DFT results

compound, space group, case, theory, remark, formation energy [eV]
PtLa₈As₃Te₄, "R3̄m, No. 166", "V_As⁰ defect, 32-atom host supercell, chemical potentials taken from the elemental phases", PET-OMat-S (machine-learned potential), -, 3.93
CoRh₂IrO₈, "Cmmm, No. 65", "Nᵢ⁰ defect, 24-atom host supercell, chemical potentials taken from the elemental phases", PBEsol, -, 3.35
Ga₂Ti₆N, "P4/mmm, No. 123", "V_N⁰ defect, 36-atom host supercell, chemical potentials taken from the elemental phases", rev-vdW-DF2, doubtful: it includes the strain energy of another functional's geometry, 4.19
AlIn₂Sc₄N₇, "Cm, No. 8", "V_Sc⁰ defect (site 4 of 4), 42-atom host supercell, chemical potentials taken from the elemental phases", PBEsol, -, 9.02
ordered Ta₁.₅Nb₀.₅O₅, "P1, No. 1", "V_O⁰ defect (site 1 of 10), 28-atom host supercell, chemical potentials taken from the elemental phases", SevenNet-l3i5+D3(BJ) (machine-learned potential), -, 5.81
Sr2ZrSnO6, C2/m, "neutral Zr-on-Sr antisite, 30-atom cell, from the pure elements", r²SCAN+D3(BJ)-ATM, doubtful: it includes the strain energy of another functional's geometry, 2.48
InIr₂Ti, "I4/mmm, No. 139", "Nᵢ⁰ defect, 32-atom host supercell, chemical potentials taken from the elemental phases", HSE06, doubtful: it includes the strain energy of another functional's geometry, 2.02
In₇Mg₂Ba₃, "C2/m, No. 12", "V_Mg⁰ defect, 36-atom host supercell, chemical potentials taken from the elemental phases", r²SCAN+SOC, doubtful: it includes the strain energy of another functional's geometry, 0.58
Al₂In₂P₃As, "Cmm2, No. 35", "Al_In⁰ defect, 32-atom host supercell, chemical potentials taken from the elemental phases", LDA, doubtful: it includes the strain energy of another functional's geometry, -0.62
Y2RuIn3, P63/mmc, "neutral In-on-Ru antisite, 36-atom cell, from the pure elements", PBEsol, -, 0.10
CoIr₂V, "P4/mmm, No. 123", "v_Ir⁰ defect, 32-atom host supercell, chemical potentials taken from the elemental phases", r²SCAN, -, 3.11
CuCaSb, "P6₃/mmc, No. 194", "V_Sb⁰ defect, 24-atom host supercell, chemical potentials taken from the elemental phases", PBEsol, -, 3.38